In-doped polar orthorhombic HfO₂ (Pca2₁) with In on 12.5% of cation sites and charge-compensating vacancies on 3.12% of O sites, fully relaxed (zero stress), one Hf₂₈In₄O₆₂ SQS realization, single ferroelectric domain, Voigt axes 1 ∥ long lattice vector and 3 ∥ P counted from fluorite
functional: r2SCAN+rVV10
clamped-ion piezoelectric constant e33: 0.50 C/m²
internal-strain part of the piezoelectric constant e33: -1.69 C/m²
clamped-ion elastic constant C33: 435 GPa

Mg-Ti co-doped wurtzite AlN with 8.33% Mg and 8.33% Ti on the cation sites, (0001) film, +3% biaxial strain, one Al₄₀Mg₄Ti₄N₄₈ SQS, single-domain
functional: r2SCAN+rVV10
clamped-ion piezoelectric constant e33: -0.30 C/m²
internal-strain part of the piezoelectric constant e33: 2.99 C/m²
clamped-ion elastic constant C33: 380 GPa

GaN (wurtzite), Lu content 8.33% of cation sites, (0001) film, -2% biaxial strain, one Ga₄₄Lu₄N₄₈ SQS, single-domain
functional: r2SCAN+rVV10
clamped-ion piezoelectric constant e33: -0.94 C/m²
internal-strain part of the piezoelectric constant e33: 1.62 C/m²
clamped-ion elastic constant C33: 463 GPa

Al₀.₆₇Sc₀.₃₃N (wurtzite), Y content 16.7% of cation sites, (0001) film, +1% biaxial strain, one Al₂₄Sc₁₆Y₈N₄₈ SQS, single-domain
functional: r2SCAN+rVV10
clamped-ion piezoelectric constant e33: -0.38 C/m²
internal-strain part of the piezoelectric constant e33: 3.63 C/m²
clamped-ion elastic constant C33: 318 GPa

polar orthorhombic (Pca21) Hf0.5Zr0.5O2 with Gd on 18.8% of the cation sites and compensating vacancies on 4.69% of the O sites, stress-free, one quasi-random Hf13Zr13Gd6O61 cell, single domain, axis 1 the long one and 3 along the polarization as counted from fluorite
functional: r2SCAN+rVV10
remark: the polar phase is strongly distorted; a more distorted form of the stress-free polar phase is lower
clamped-ion piezoelectric constant e33: 0.41 C/m²
internal-strain part of the piezoelectric constant e33: -0.81 C/m²
clamped-ion elastic constant C33: 416 GPa

Ba-doped polar orthorhombic HfO₂ (Pca2₁) with Ba on 6.25% of cation sites and charge-compensating vacancies on 3.12% of O sites, (001) layer strained biaxially by +2%, random alloy modelled by a single Hf₃₀Ba₂O₆₂ SQS, no domain walls, long axis as 1 and polarization direction as 3, fluorite taken as the nonpolar reference
functional: r2SCAN+rVV10
clamped-ion piezoelectric constant e33: 0.50 C/m²
internal-strain part of the piezoelectric constant e33: -2.61 C/m²
clamped-ion elastic constant C33: 406 GPa

GaN (wurtzite), Sc content 50% of cation sites, (0001) film, +1% biaxial strain, one Ga₂₄Sc₂₄N₄₈ SQS, single-domain
functional: r2SCAN+rVV10
clamped-ion piezoelectric constant e33: -0.69 C/m²
internal-strain part of the piezoelectric constant e33: 3.95 C/m²
clamped-ion elastic constant C33: 309 GPa

Y,Ta-codoped polar orthorhombic Hf₀.₅Zr₀.₅O₂ (Pca2₁) with 3.12% Y and 3.12% Ta on the cation sites, fully relaxed (zero stress), one Hf₁₅Zr₁₅YTaO₆₄ SQS realization, single ferroelectric domain, Voigt axes 1 ∥ long lattice vector and 3 ∥ P counted from fluorite
functional: r2SCAN+rVV10
clamped-ion piezoelectric constant e33: 0.64 C/m²
internal-strain part of the piezoelectric constant e33: -2.19 C/m²
clamped-ion elastic constant C33: 437 GPa